Computed values

AlRbSiO4 (space group P63) (+3% strain along [11-20], no Poisson relaxation) was studied in PET-OMAD-S+D3(BJ) (machine-learned potential), where its energy relative to the unstrained cell equals 3.986 meV/atom and its uniaxial stress, positive in tension equals 2.884 GPa.
Within PET-MAD-S 1.6 (machine-learned potential), Al4Ba (space group I4/mmm) ((001) biaxial strain, ε = +1.5%) is found to have an energy relative to the unstrained cell of 2.979 meV/atom and a mean in-plane stress, positive in tension of 1.334 GPa.
Within PET-OMat-S+D3(BJ) (machine-learned potential), ordered In0.75Ga0.25Se (space group P3m1) (+2.4% strain along [1-100], no Poisson relaxation) is found to have an energy relative to the unstrained cell of 3.152 meV/atom and a uniaxial stress, positive in tension of 1.469 GPa.
ordered Ta0.25Nb0.75N (space group Pmm2) (-1.5% biaxial strain parallel to (001), zero out-of-plane strain) was studied in PET-MAD-S 1.6 (machine-learned potential), where its energy relative to the unstrained cell equals 9.315 meV/atom and its mean in-plane stress, positive in tension equals -9.809 GPa.
MoSSe (space group P-6m2) (+0.5% uniaxial strain parallel to [0001]) was studied in DFT-LDA, where its energy relative to the unstrained cell equals 0.044 meV/atom and its uniaxial stress, positive in tension equals 0.250 GPa.
Na3AlP2 (space group C2/c) (-4.5% biaxial strain in the (001) plane, other dimensions held) was studied in PET-OMat-S+D3(BJ) (machine-learned potential), where its energy relative to the unstrained cell equals 19.85 meV/atom and its mean in-plane stress, positive in tension equals -3.768 GPa.
NiAs2 (space group Fm-3m) (+1.5% uniaxial strain along [110]) was studied in MACE-MPA-0 (machine-learned potential), where its energy relative to the unstrained cell equals 0.552 meV/atom and its uniaxial stress, positive in tension equals 0.691 GPa.
A 2D slab of ZnCd2Cl6 (biaxial strain ε_∥ = +3.6%) was studied in PBE+D3, where its energy relative to the unstrained cell equals 14.82 meV/atom and its mean in-plane stress, positive in tension equals 1.538 N/m.
Al3NP2 (space group P3m1) ((0001) biaxial strain, ε = +3%) was studied in GGA-PBE, where its energy relative to the unstrained cell equals 17.87 meV/atom and its mean in-plane stress, positive in tension equals 5.347 GPa.
Within SevenNet-l3i5+D3(BJ) (machine-learned potential), NbTaMgO6 (space group P-421m) ((100) biaxial strain, ε = -3%) is found to have an energy relative to the unstrained cell of 15.79 meV/atom and a mean in-plane stress, positive in tension of -7.240 GPa.
Within GGA-PBEsol, Ca2SrF6 (space group I4/mmm) (-1.5% uniaxial strain parallel to [100]) is found to have an energy relative to the unstrained cell of 1.088 meV/atom and a uniaxial stress, positive in tension of -1.377 GPa.
Within PET-OMat-S (machine-learned potential), TiHf2NbC4 (space group C2/m) (+1.6% biaxial strain in the (100) plane) is found to have an energy relative to the unstrained cell of 9.082 meV/atom and a mean in-plane stress, positive in tension of 7.625 GPa.
Within GGA-PBEsol, ordered SnS1.25Se0.75 (space group Cm) (-3.6% strain along [010], no Poisson relaxation) is found to have an energy relative to the unstrained cell of 9.288 meV/atom and a uniaxial stress, positive in tension of -3.392 GPa.
WVTi3C5 (space group R3m) (shear strain of +3% between the [0001] and [1-100] directions) was studied in PET-OMAD-S (machine-learned potential), where its energy relative to the unstrained cell equals 5.156 meV/atom and its shear stress equals 5.821 GPa.
Within PET-MAD-S 1.6+D3(BJ) (machine-learned potential), SiH (space group P-3m1) (-1% biaxial strain in the (0001) plane) is found to have an energy relative to the unstrained cell of 1.356 meV/atom and a mean in-plane stress, positive in tension of -1.317 GPa.
Si3CGe2 (space group Imm2) (+4.5% biaxial strain parallel to (001), zero out-of-plane strain) was studied in GFN1-xTB (tight binding), where its energy relative to the unstrained cell equals 47.50 meV/atom and its mean in-plane stress, positive in tension equals 8.148 GPa.